compound, symmetry, functional, remark, top optical phonon [cm-1]
Pd2Cd5Au, "Cmmm, orthorhombic", HSE06, without LO-TO splitting, 166